Computed values

r2SCAN meta-GGA gives TaIrAl in I4mm a DOS at the Fermi level (SOC included) of 0.56 per eV per atom and a cohesive energy per atom with spin-orbit coupling (SOC) of 6.51 eV/atom.
r2SCAN meta-GGA predicts that HfPdAs2 in P4/nmm has a DOS at the Fermi level (SOC included) of 0.58 per eV per atom.
r2SCAN+rVV10 predicts that La4ReBr5 in C2/m has a DOS at the Fermi level (SOC included) of 0.35 per eV per atom.
r2SCAN meta-GGA predicts that Rb2BiTeO6 in R-3m has a DOS at the Fermi level (SOC included) of 0.16 per eV per atom.
r2SCAN meta-GGA gives Y5HfAs6 in C2/m a DOS at the Fermi level (SOC included) of 0.17 per eV per atom.
r2SCAN meta-GGA predicts that Na2IrN in P-3m1 has a DOS at the Fermi level (SOC included) of 0.18 per eV per atom and a cohesive energy per atom with spin-orbit coupling (SOC) of 3.52 eV/atom.
r2SCAN meta-GGA predicts that Ca4PtZn in C2/c has a DOS at the Fermi level (SOC included) of 0.65 per eV per atom and a cohesive energy per atom with spin-orbit coupling (SOC) of 2.93 eV/atom.
r2SCAN meta-GGA gives SrCu2Sn2 in C2/m a DOS at the Fermi level (SOC included) of 0.37 per eV per atom.
r2SCAN meta-GGA predicts that LaAuSn2 in P21/m has a DOS at the Fermi level (SOC included) of 0.19 per eV per atom.
r2SCAN meta-GGA predicts that CuPtAsS2 in Cmc21 has a DOS at the Fermi level (SOC included) of 0.03 per eV per atom.
r2SCAN meta-GGA gives Y2SnN in R-3m a DOS at the Fermi level (SOC included) of 0.27 per eV per atom.
r2SCAN meta-GGA predicts that LaAu4Ga in Cmcm has a DOS at the Fermi level (SOC included) of 0.42 per eV per atom.
r2SCAN meta-GGA predicts that La2Pd2GeSb in P-6m2 has a DOS at the Fermi level (SOC included) of 0.47 per eV per atom.
r2SCAN meta-GGA gives Zr2MnIr in P4/mmm a DOS at the Fermi level (SOC included) of 0.66 per eV per atom and a cohesive energy per atom with spin-orbit coupling (SOC) of 5.68 eV/atom.
r2SCAN meta-GGA predicts that Pd2AuAs in Cmcm has a DOS at the Fermi level (SOC included) of 0.28 per eV per atom.
r2SCAN meta-GGA predicts that Pd9InBi2 in P4/mmm has a DOS at the Fermi level (SOC included) of 0.39 per eV per atom.
r2SCAN meta-GGA predicts that TaMoFe4 in P-3m1 has a DOS at the Fermi level (SOC included) of 0.78 per eV per atom.
r2SCAN meta-GGA predicts that LuUCu4Si4 in P4/mmm has a DOS at the Fermi level (SOC included) of 0.36 per eV per atom.
r2SCAN meta-GGA predicts that TaAuAl in P4/nmm has a DOS at the Fermi level (SOC included) of 0.43 per eV per atom.
r2SCAN meta-GGA gives Hf6Zr3N in Cmc21 a DOS at the Fermi level (SOC included) of 0.64 per eV per atom and a cohesive energy per atom with spin-orbit coupling (SOC) of 6.19 eV/atom.
r2SCAN+rVV10 gives La5PtSe4 in I4/mmm a DOS at the Fermi level (SOC included) of 0.54 per eV per atom.
r2SCAN meta-GGA predicts that Cu3MgTe4 in P-43m has a DOS at the Fermi level (SOC included) of 0.60 per eV per atom.
r2SCAN meta-GGA predicts that La2Ir4PtGe3 in P-4m2 has a DOS at the Fermi level (SOC included) of 0.54 per eV per atom.
r2SCAN meta-GGA predicts that Zr4BiSb in I4mm has a DOS at the Fermi level (SOC included) of 0.64 per eV per atom.
r2SCAN meta-GGA gives UScPt6 in P4/mmm a DOS at the Fermi level (SOC included) of 0.50 per eV per atom.
r2SCAN meta-GGA predicts that LaPt2GaGe in P4/nmm has a DOS at the Fermi level (SOC included) of 0.58 per eV per atom.
r2SCAN meta-GGA gives Sr3Ir2Zn3 in Cmcm a DOS at the Fermi level (SOC included) of 0.31 per eV per atom.
r2SCAN+rVV10 predicts that Cs2AgU3S8 in Cm has a DOS at the Fermi level (SOC included) of 0.15 per eV per atom.
r2SCAN meta-GGA gives Cu5SiSb in P4/mmm a DOS at the Fermi level (SOC included) of 0.23 per eV per atom.
r2SCAN meta-GGA gives AmP in Fm-3m a DOS at the Fermi level (SOC included) of 1.98 per eV per atom.
r2SCAN meta-GGA gives FeCo2Ir in Fm-3m a DOS at the Fermi level (SOC included) of 0.80 per eV per atom and a cohesive energy per atom with spin-orbit coupling (SOC) of 5.13 eV/atom.
r2SCAN meta-GGA predicts that La2IrGa10 in I4/mmm has a DOS at the Fermi level (SOC included) of 0.29 per eV per atom.